DFT results

HISS + transition-state theory with r2SCAN prefactors predicts that H_i in a-In2O3 (180-atom supercell, sample 2) (remark: a learned potential made the glass; the activation energy is too high, to judge by measurements) has a common logarithm of the defect's diffusion coefficient in cm² s⁻¹, charge state +1, 100 °C of -17.9 and a common logarithm of the defect's diffusion coefficient in cm² s⁻¹, charge state +1, 200 °C of -14.5.

HSE06 (relaxed in HSE06) + transition-state theory with r2SCAN prefactors gives interstitial H in amorphous In-Hf oxide (In:Hf = 5:1) (155-atom sample no. 5) (remark: a learned potential made the glass; the activation energy is too high, to judge by measurements on In-Ga-Zn oxides) a common logarithm of the defect's diffusion coefficient in cm² s⁻¹, charge state +1, 100 °C of -15.3, a common logarithm of the defect's diffusion coefficient in cm² s⁻¹, charge state +1, 200 °C of -12.4, a common logarithm of the defect's diffusion coefficient in cm² s⁻¹, charge state +1, 300 °C of -10.5 and a common logarithm of the defect's diffusion coefficient in cm² s⁻¹, charge state +1, 400 °C of -9.1.

HSE06 (relaxed in HSE06) + transition-state theory with r2SCAN prefactors predicts that interstitial H in amorphous In-Si oxide (In:Si = 5:1) (155-atom sample no. 3) (remark: a learned potential made the glass; the activation energy is too high, to judge by measurements on In-Ga-Zn oxides) has a common logarithm of the defect's diffusion coefficient in cm² s⁻¹, charge state +1, 100 °C of -20.8, a common logarithm of the defect's diffusion coefficient in cm² s⁻¹, charge state +1, 200 °C of -16.6, a common logarithm of the defect's diffusion coefficient in cm² s⁻¹, charge state +1, 300 °C of -13.9 and a common logarithm of the defect's diffusion coefficient in cm² s⁻¹, charge state +1, 400 °C of -12.0.

HSE06 (relaxed in HSE06) + transition-state theory with r2SCAN prefactors gives interstitial H in amorphous In-Zn oxide (In:Zn = 5:1) (174-atom sample no. 3) (remark: a learned potential made the glass; the activation energy is too high, to judge by measurements; corrected for the glass's own relaxation) a log10 defect diffusivity (cm²/s), 400 °C, E_F at conduction band minimum, trapping at q = -1 of -9.3.

HISS + transition-state theory with r2SCAN prefactors gives an O vacancy in amorphous Ga-Zn oxide (Ga:Zn = 5:1) (mean over samples) (remark: a learned potential made the glass; not checked against measurements) a common logarithm of the defect's diffusion coefficient in cm² s⁻¹, charge state +2, 100 °C of -25.5, a common logarithm of the defect's diffusion coefficient in cm² s⁻¹, charge state +2, 200 °C of -20.3, a common logarithm of the defect's diffusion coefficient in cm² s⁻¹, charge state +2, 300 °C of -16.9 and a common logarithm of the defect's diffusion coefficient in cm² s⁻¹, charge state +2, 400 °C of -14.5.

HSE06 + transition-state theory with r2SCAN prefactors predicts that amorphous indium gallium zinc oxide (In:Ga:Zn = 2:2:1 in atomic ratio) with interstitial hydrogen (averaged over samples) (remark: a learned potential made the glass; the activation energy is too high, to judge by measurements) has a log10 defect diffusivity (cm²/s), 100 °C, E_F at conduction band minimum, trapping at q = -1 of -17.5, a log10 defect diffusivity (cm²/s), 200 °C, E_F at conduction band minimum, trapping at q = -1 of -14.1, a log10 defect diffusivity (cm²/s), 300 °C, E_F at conduction band minimum, trapping at q = -1 of -11.9 and a log10 defect diffusivity (cm²/s), 400 °C, E_F at conduction band minimum, trapping at q = -1 of -10.4.

HISS + transition-state theory with r2SCAN prefactors predicts that V_O defect in amorphous In-Ga-Zn oxide, In/Ga/Zn = 5/1/3 (168-atom supercell, sample 2) (remark: a learned potential made the glass; not checked against measurements; corrected for the glass's own relaxation) has a common logarithm of the defect's diffusion coefficient in cm² s⁻¹, charge state +2, 100 °C of -24.4, a common logarithm of the defect's diffusion coefficient in cm² s⁻¹, charge state +2, 200 °C of -18.9, a common logarithm of the defect's diffusion coefficient in cm² s⁻¹, charge state +2, 300 °C of -15.4 and a common logarithm of the defect's diffusion coefficient in cm² s⁻¹, charge state +2, 400 °C of -12.9.

HISS + transition-state theory with r2SCAN prefactors predicts that H interstitial in amorphous In-Ga-O (In:Ga = 1:1) (180-atom supercell, sample 3) (remark: a learned potential made the glass; the activation energy is too high, to judge by measurements) has a common logarithm of the defect's diffusion coefficient in cm² s⁻¹, charge state +1, 100 °C of -20.0, a common logarithm of the defect's diffusion coefficient in cm² s⁻¹, charge state +1, 200 °C of -15.9 and a common logarithm of the defect's diffusion coefficient in cm² s⁻¹, charge state +1, 300 °C of -13.3.

HISS + transition-state theory with r2SCAN prefactors gives amorphous indium tin zinc oxide (In:Sn:Zn = 1:1:1 in atomic ratio) with interstitial hydrogen (150-atom supercell, sample 6) (remark: a learned potential made the glass; the activation energy is too high, to judge by measurements on In-Ga-Zn oxides) a common logarithm of the defect's diffusion coefficient in cm² s⁻¹, charge state +1, 100 °C of -22.1, a common logarithm of the defect's diffusion coefficient in cm² s⁻¹, charge state +1, 200 °C of -17.7, a common logarithm of the defect's diffusion coefficient in cm² s⁻¹, charge state +1, 300 °C of -14.8 and a common logarithm of the defect's diffusion coefficient in cm² s⁻¹, charge state +1, 400 °C of -12.7.

HSE06 (relaxed in HSE06) + transition-state theory with r2SCAN prefactors predicts that interstitial H in amorphous In-Ga-Zn oxide (In:Ga:Zn = 1:2:1) (171-atom sample no. 5) (remark: a learned potential made the glass; the activation energy is too high, to judge by measurements; the highest saddle's energy is only estimated) has a common logarithm of the defect's diffusion coefficient in cm² s⁻¹, charge state +1, 100 °C of -16.1, a common logarithm of the defect's diffusion coefficient in cm² s⁻¹, charge state +1, 200 °C of -13.0, a common logarithm of the defect's diffusion coefficient in cm² s⁻¹, charge state +1, 300 °C of -11.0 and a common logarithm of the defect's diffusion coefficient in cm² s⁻¹, charge state +1, 400 °C of -9.6.

r2SCAN + transition-state theory predicts that H interstitial in amorphous In-Sn-O (In:Sn = 9:1) (153-atom supercell, sample 2) (remark: a learned potential made the glass; the activation energy is too high, to judge by measurements on In-Ga-Zn oxides) has a common logarithm of the defect's diffusion coefficient in cm² s⁻¹, charge state +1, 100 °C of -16.2, a common logarithm of the defect's diffusion coefficient in cm² s⁻¹, charge state +1, 200 °C of -13.2, a common logarithm of the defect's diffusion coefficient in cm² s⁻¹, charge state +1, 300 °C of -11.2 and a common logarithm of the defect's diffusion coefficient in cm² s⁻¹, charge state +1, 400 °C of -9.9.

HISS + transition-state theory with r2SCAN prefactors predicts that amorphous indium silicon zinc oxide (In:Si:Zn = 3:1:2 in atomic ratio) with interstitial hydrogen (145-atom supercell, sample 6) (remark: a learned potential made the glass; the activation energy is too high, to judge by measurements on In-Ga-Zn oxides) has a common logarithm of the defect's diffusion coefficient in cm² s⁻¹, charge state +1, 100 °C of -18.0, a common logarithm of the defect's diffusion coefficient in cm² s⁻¹, charge state +1, 200 °C of -14.6, a common logarithm of the defect's diffusion coefficient in cm² s⁻¹, charge state +1, 300 °C of -12.4 and a common logarithm of the defect's diffusion coefficient in cm² s⁻¹, charge state +1, 400 °C of -10.8.

HSE06 (relaxed in HSE06) + transition-state theory with r2SCAN prefactors predicts that amorphous indium gallium magnesium oxide (In:Ga:Mg = 1:1:1 in atomic ratio) with interstitial hydrogen (154-atom supercell, sample 3) (remark: a learned potential made the glass; the activation energy is too high, to judge by measurements on In-Ga-Zn oxides) has a log10 defect diffusivity (cm²/s), 100 °C, E_F at conduction band minimum, trapping at q = -1 of -21.1, a log10 defect diffusivity (cm²/s), 200 °C, E_F at conduction band minimum, trapping at q = -1 of -16.8, a log10 defect diffusivity (cm²/s), 300 °C, E_F at conduction band minimum, trapping at q = -1 of -14.1 and a log10 defect diffusivity (cm²/s), 400 °C, E_F at conduction band minimum, trapping at q = -1 of -12.1.

HISS + transition-state theory with r2SCAN prefactors predicts that V_O in low-density a-InGaZnO4 (5.53 g/cm³) (168-atom supercell, sample 4) (remark: a learned potential made the glass; not checked against measurements; corrected for the glass's own relaxation) has a log10 defect diffusivity (cm²/s), 100 °C, E_F at conduction band minimum, trapping at q = 0 of -30.9.

HSE06 + transition-state theory with r2SCAN prefactors predicts that O vacancy in a-Ga2O3 (180-atom supercell, sample 2) (remark: a learned potential made the glass; not checked against measurements) has a log10 defect diffusivity (cm²/s), 100 °C, E_F at conduction band minimum, trapping at q = 0 of -34.1.

HSE06 + transition-state theory with r2SCAN prefactors predicts that interstitial H in amorphous In-Ga-Zn oxide (In:Ga:Zn = 10:1:1) (177-atom sample no. 7) (remark: a learned potential made the glass; the activation energy is too high, to judge by measurements) has a common logarithm of the defect's diffusion coefficient in cm² s⁻¹, charge state +1, 100 °C of -16.9, a common logarithm of the defect's diffusion coefficient in cm² s⁻¹, charge state +1, 200 °C of -13.5, a common logarithm of the defect's diffusion coefficient in cm² s⁻¹, charge state +1, 300 °C of -11.3 and a common logarithm of the defect's diffusion coefficient in cm² s⁻¹, charge state +1, 400 °C of -9.7.